DFT results

We ran HSE06-D3(BJ)//r²SCAN+rVV10 on the reaction O-H* + RuCpEt(CO)2 → O-Ru(C5H5)(CO)2* + C2H6 (first ligand exchange) on α-cristobalite SiO<sub>2</sub>(101) with 4.9 single Si-OH groups per nm² (1.63 nm² cell) (remark: r2SCAN+rVV10 missed its lab check on barriers) and found that its activation barrier (from the adsorbed state) is 1.36 eV, its transition-state energy (relative to the separated reactants) is 0.59 eV, its reverse barrier (from the adsorbed products) is 1.53 eV and its overall barrier (largest rise from any state to a later one, desorption included) is 1.36 eV. When the etch step (*Si)2(*SiH)CH + HCl(g) → (*Si)2CH2 + *SiHCl (HCl breaking the C-Si dimer bond; C in place of the reacting Si atom) on (2×1) Si(100) with one hydrogen atom chemisorbed on each atom of the surface dimers (1.18 nm² cell) is calculated with r²SCAN+rVV10 (remark: this method missed its lab check on barriers), the activation barrier (from the adsorbed state) is 1.70 eV, the transition-state energy (relative to the separated reactants) is 1.46 eV, the reverse barrier is 3.31 eV and the overall barrier (largest rise from any state to a later one) is 1.70 eV. When the reaction P (adatom) + Si (top layer) → P (top layer) + Si (adatom) (an adatom's exchange into the top layer) on clean Si(001)-2×1, strained by −1.5% in its plane (2.29 nm² cell) is calculated with HSE06-D3(BJ)//r²SCAN+rVV10 (remark: not checked against measurements; its electronic state is in doubt), the activation barrier is 1.05 eV and the reverse barrier is 0.86 eV. When the reaction N-H* + SiH3(NSi2H6) → N-SiH2(NSi2H6)* + H2 (first ligand exchange) on β-Si<sub>3</sub>N<sub>4</sub>(0001) terminated with 6.0 NH<sub>2</sub> and 6.0 NH groups per nm² (1.50 nm² cell) is calculated with HSE06-D3(BJ)//r²SCAN+rVV10 (remark: r2SCAN+rVV10 missed its lab check on barriers), the activation barrier (from the adsorbed state) is 1.12 eV, the transition-state energy (relative to the separated reactants) is 0.51 eV and the reverse barrier (from the adsorbed products) is 1.36 eV. We ran RPBE//r²SCAN+rVV10 on the reaction O-H* + O-AlCl2* → (O)2AlCl* + HCl (later ligand exchange; following O-H* + AlCl3 → O-AlCl2* + HCl; the grafted Al is bonded to one O and two OH of the surface) on α-phase Al<sub>2</sub>O<sub>3</sub>(0001) surface after hydroxylation, with an areal density of bridging OH of 15.3 nm⁻² (1.37 nm² cell) (remark: r2SCAN+rVV10 missed its lab check on barriers; the saddle covers only part of the step) and found that its activation barrier is 0.55 eV, its reverse barrier (from the adsorbed products) is 0.20 eV and its overall barrier (largest rise from any state to a later one, desorption included) is 0.55 eV. When the reaction Si2H6(g) → SiH3* + SiH3* (dissociative adsorption) at the two atoms of one dimer (bare Si and bare Si) on H-terminated Si(001)-(2×1) apart from the reaction site, with one C atom in the nearest equivalent top-layer site not bonded to the reaction site (2.36 nm² cell) is calculated with HSE06-D3(BJ)//r²SCAN+rVV10 (remark: r2SCAN+rVV10 missed its lab check on barriers), the activation barrier (from the adsorbed state) is 0.37 eV, the transition-state energy (relative to the separated reactants) is -0.23 eV, the reverse barrier is 2.59 eV and the overall barrier (largest rise from any state to a later one) is 0.37 eV. When the reaction SiMe(NMe2)3 → C7H20N3Si* + H* (by C-H scission; SiMe(NMe2)3 = tris(dimethylamino)(methyl)silane) on clean Mo(110) (1.12 nm² cell) is calculated with optB88-vdW//r²SCAN+rVV10 (remark: r2SCAN+rVV10 missed its lab check on barriers), the activation barrier (from the adsorbed state) is 0.43 eV and the transition-state energy (relative to the separated reactants) is -1.03 eV. When the etch step NF3(g) → 2 F (each on 1 Hf) + NF (on 1 O) (NF3 breaking its N-F bond) on clean surface of amorphous HfO<sub>2</sub> (1.19 nm² cell) is calculated with r²SCAN+rVV10 (remark: not checked against measurements; one patch of a glass that a learned potential made), the activation barrier (from the adsorbed state) is 0.05 eV, the transition-state energy (relative to the separated reactants) is -0.55 eV, the reverse barrier is 4.50 eV and the overall barrier (largest rise from any state to a later one) is 0.05 eV. When the reaction O-H* + Ru(dmpd)2 → O-Ru(dmpd)* + Hdmpd (Ru(dmpd)2 = bis(2,4-dimethylpentadienyl)ruthenium) on Cu2O(100) with 5.6 bridging OH per nm² (a model of copper's native oxide) (1.43 nm² cell) is calculated with r²SCAN+rVV10 (remark: this method missed its lab check on barriers; the saddle may be that of another motion), the activation barrier (from the adsorbed state) is 1.11 eV and the transition-state energy (relative to the separated reactants) is 0.09 eV. When the reaction Ru(chd)(CO)3 → Ru(CO)3* + chd* (Ru(chd)(CO)3 = tricarbonyl(1,3-cyclohexadiene)ruthenium) on bare Cu(111) (0.88 nm² cell) is calculated with rev-vdW-DF2//r²SCAN+rVV10 (remark: r2SCAN+rVV10 missed its lab check on barriers; a lower path may exist; a lower, reacted state exists; crowded by its periodic images), the activation barrier (from the adsorbed state) is 0.09 eV. We ran optB88-vdW//r²SCAN+rVV10 on the reaction RuO4 → RuO3* + O* at a full inhibitor layer of methanesulfonic acid (bound by MeSO3H → CH3SO3* + ½ H2; 5.7 per nm²), less one molecule per cell, on bare Ru(0001) (1.57 nm² cell) (remark: not checked against measurements; from a constrained structure, not a true saddle; its electronic state is in doubt; the inhibitors move aside, over an unknown barrier) and found that its activation barrier (from the adsorbed state) is 0.81 eV. We ran r²SCAN+rVV10 on the reaction Si2H6(g) → SiH3* + SiH3* (dissociative adsorption; the two halves go to neighbouring atoms of two dimers in one row) at whichever two nearby dimer atoms give the lowest path (bare Ge and bare Ge) on otherwise bare Si(001)-2×1 surface with a full top layer of Ge atoms (2.36 nm² cell) (remark: this method missed its lab check on barriers; a lower path may exist) and found that its activation barrier (from the adsorbed state) is 0.88 eV, its transition-state energy (relative to the separated reactants) is 0.32 eV, its reverse barrier is 2.09 eV and its overall barrier (largest rise from any state to a later one) is 0.88 eV. We ran HSE06-D3(BJ)//r²SCAN+rVV10 on the etch step *Ga + *OH + HBr(g) → *Ga-Br + H2O(g) (HBr turning OH into H2O) on GaAs(110), with one OH on each top Ga and one H on each top As (1.35 nm² cell) (remark: not checked against measurements; a higher saddle may lie on the way; the saddle covers only a later part of the step; the surface is metastable, as it has a lower form) and found that its activation barrier (from the start of the path) is 0.08 eV, its transition-state energy (relative to the separated reactants) is -1.04 eV and its overall barrier (largest rise from any state to a later one, desorption included) is 0.50 eV. When the reaction Cl* + H* → HCl(g) (recombinative desorption; both atoms leave one Ge atom) with both atoms from the first of two neighbouring top atoms that aren't dimerised (GeH-Cl and SnH-H) on otherwise H-covered Ge(001)-2×1 (2.56 nm² cell) is calculated with HSE06-D3(BJ)//r²SCAN+rVV10 (remark: r2SCAN+rVV10 missed its lab check on barriers), the activation barrier is 1.99 eV and the reverse barrier (from the adsorbed products) is 0.97 eV. We ran r²SCAN+rVV10 on the reaction Ru(C6H6)(chd) → C12H13Ru* + H* (by C-H scission; Ru(C6H6)(chd) = (benzene)(1,3-cyclohexadiene)ruthenium) on clean W(110) (1.13 nm² cell) (remark: this method missed its lab check on barriers; crowded by its periodic images; the adsorbed molecule has a nearly broken bond) and found that its activation barrier (from the adsorbed state) is 1.16 eV.